B on the Si site at the tetragonal MoSi2(110)/Si-terminated 3C-SiC(111) coincidence interface, substitution at the most open Si site, coverage one solute per 0.71 nm², 4 and 9 surface cells matched, relative rotation 0.1°, SiC strained -2% and -2.3% by r2SCAN (remark: not checked against measurements; an idealized interface, with no sites tried inside the SiC; the solute relaxes over 1 Å off that site) => segregation energy from substitutional solution in the MoSi2 bulk (negative when the solute is bound) 0.22 eV
monoclinic Ga2O3, nearest-neighbor Cl_{O}–Li_{Ga} pair, charge 0, spin 1/2, on the Ga site with 4 O at a mean 1.84 Å and the O site with 3 Ga at a mean 1.91 Å, about C1 symmetry, nucleus: Ga with 4 O at 1.83 to 1.86 Å, 3.22 Å from the atom with the most spin by PBEsol on HSE06 geometries => Voronoi atomic spin population ρ -0.002 electrons